Compound, Symmetry, Case, Method, Remark, Magnetic moment [μB per atom]
(10-11) Fe3Ge2 surface, R-3m, 4.2-Å-thick slab, DFT (PBEsol), -, 1.04
(010) Fe5Ga surface, C2/m, 8.0-Å-thick slab, DFT (PBEsol), -, 1.93
WMn2Al, Fm-3m, "(110) surface, 8.3 Å film", DFT (PBEsol), -, 0.49
LiMnZrS4, Imma, -, DFT (PBEsol), -, 0.54
CoSi, Pnma, "(100) surface, 10.6 Å film", DFT (PBEsol), -, 0.24
TiNb5W2Co4, I4/mmm, -, r²SCAN+rVV10, -, 0.47
Mn2Fe3Co2, -, "(110) film, about 11 Å thick (on the ordered crystal's own axes), with Pt for the outermost Co", DFT (PBEsol), "doubtful: the cells may be in different spin or electronic states, so their differences needn't come from the stated change", 1.32
PtFeO2, -, "thin (11-20)-oriented layer, ca. 8 Å thick, in the ordered crystal's own setting, outermost Fe sites occupied by Co", HSE03, "doubtful: the cells may be in different spin or electronic states, so their differences needn't come from the stated change", 0.48
ferrous pyrophosphate, -, "thin (010)-oriented layer, approx. thickness 12 Å, Sn instead of the outermost Fe", DFT (PBEsol), -, 0.48
WCo2Ni, I-4m2, -, DFT-LDA, -, 0.19
(100) BaLaFeO4 surface, I4mm, 3.8-Å-thick slab, HSE06 hybrid DFT, -, 0.71
scheelite-type europium orthovanadate, -, -, r2SCAN meta-GGA, -, 1.00
(010) MnBSi surface, P21/m, 5.7-Å-thick slab, r2SCAN meta-GGA, doubtful, 0.25
(010) LaCrS3 surface, Pnma, 3.8-Å-thick slab, DFT (PBEsol), -, 0.40
MnRh5Cu2, I4/mmm, "(100) surface, 7.5 Å film", r2SCAN meta-GGA, -, 0.35
YMnPdSi2, -, "thin (100)-oriented layer, approx. thickness 8 Å, Re instead of the outermost Mn", HSE06 hybrid DFT, -, 0.32